Calculated properties

iron indium telluride FeIn2Te4 (I-4) | r²SCAN+rVV10 | Pugh's ductility index (B/G) 1.93 | speed of longitudinal sound waves 2.98 km/s | transverse sound velocity 1.65 km/s | mean acoustic wave velocity 1.84 km/s | characteristic Debye temperature Θ 170 K | glass limit of κ_lat 0.34 W/(m·K)
intermetallic ScCuAuIn (F-43m) | r²SCAN | bulk modulus K 114 GPa
chromium manganese gallium carbide Cr2Mn4Ga3C3 (C2/c) | r²SCAN | net spin moment 0.00 Bohr magnetons per atom
silver nickel selenide AgNi4Se8 (F-43m) | r²SCAN | unscreened Drude plasma frequency ħω_p 2.50 eV | lowest bulk plasmon energy 19.25 eV | plasmonic FOM (−Re ε/Im ε) at 633 nm 0.12 | percentage of solar radiation absorbed by an opaque slab 48 % | T_lum (film thickness 10 nm) 36 % | ⟨ε2^inter⟩ (800–2500 nm) 28
Sc4CO2N (I4/mmm) | r²SCAN | imaginary dielectric function ε2 (interband only) at 3 eV 5.4 | imaginary dielectric function ε2 (interband only) at 5 eV 5.7
intermetallic NiPt3Al (Cmcm) | r²SCAN | average Ni Bader charge 0.31 e | average Pt Bader charge -0.84 e | average Al Bader charge 2.21 e
sodium silver aluminum fluoride NaAg2AlF8 (C2/m) | r²SCAN | convex hull distance ΔE_hull 51 meV atom⁻¹ | atomization energy per atom 3.87 eV/atom | density ρ 4.34 g/cc
samarium copper antimonide Sm3Cu3Sb4 (I-43d) | HSE06 (remark: 4f levels left out) | calculated smallest direct gap 0.59 eV | calculated fundamental gap including spin–orbit effects 0.40 eV | calculated min. direct gap (incl. SOC) 0.52 eV
K3ScNp2Te6 (C2/m) | r²SCAN+rVV10 | conduction-band effective mass along b 0.56 m₀ | conduction-band effective mass along a 0.64 m₀ | out-of-plane (⊥ ab) electron effective mass m* 1.0 m₀
LiI (P63/mmc) | HSE06 | calculated Eg 5.37 eV [observed: LiI (Fm-3m): band gap 5.9 eV]
intermetallic Sr2Pt3GaAl4 (P-4m2) | r²SCAN (remark: metallic, and in good metals electrons carry most of the heat) | Pugh's ductility index (B/G) 3.66 | speed of longitudinal sound waves 4.09 km/s | transverse sound velocity 1.83 km/s | mean acoustic wave velocity 2.06 km/s | characteristic Debye temperature Θ 226 K | glass limit of κ_lat 0.59 W/(m·K)
intermetallic YPd7Sn2 (I4/mmm) | r²SCAN | ρλ along the worst axis 18.5 ×10⁻¹⁶ Ω m²
C8H9I3O2Te (P-1) | r²SCAN+rVV10 | electron effective mass at 18° from the c axis 0.70 m₀ | effective electron mass at 15° to the b* axis 3.6 m₀ | effective mass mn* for electrons 22° away from the a axis 20 m₀
WRhIr4 (Cmmm) | r²SCAN | E_f -0.23 eV/atom
RbAsH2 (Pmmn) | r²SCAN | r2SCAN band gap without spin-orbit coupling 2.04 eV
intermetallic Cu2AgAu8 (Cmmm) | r²SCAN | calculated Eg 0.00 eV